rev-vdW-DF2 gives the band of the O-H stretch of hydrogen-bonded OH bonded to Si (the higher in wavenumber of 2 such; 2 modes per cell) at the reacting site before the step O-H* + HfCl4 → O-HfCl3* + HCl on α-quartz SiO2(0001) with 9.7 geminal silanols per nm² (supercell cross-section 1.4 nm²) (remark: not checked against measurements) a surface-normal component of the infrared intensity per cell of 0.0 km/mol.